Computed values

compound  space group  system  functional  remark  electron affinity χ [eV]
Li4AgCuSb2  R3m  (11-20) surface, 9.2 Å film  PBE  -  3.22
rhombohedral Bi  R-3m  (11-20) surface, 6.9 Å film  optB88-vdW  -  4.26
(100) dicesium trisulfide surface  Cmc2_1  15.1-Å-thick slab  PBEsol  -  2.88
Sb2Se2Te  R3m  2D slab, 1L  r²SCAN+D3(BJ)  doubtful  4.61